First-principles data

compound & case & method & remark & ⁶⁷Zn quadrupolar coupling constant C_Q [MHz] \\
\hline
amorphous InGaZnO4 (cooled at 3 K/ps) & Zn atom (bonded to 4 O; 3.95 Å from the defect) at an O vacancy holding one H (charge +1; as H on metal; the missing O was bonded to 2 In, 1 Ga and 1 Zn; nearest metals Ga at 1.6 Å, Zn at 2.0 Å, In at 2.2 Å, In at 2.6 Å and Zn at 3.3 Å) & LAK on r2SCAN geometries & such values missed their lab check; a learned potential made the glass & -18.3 \\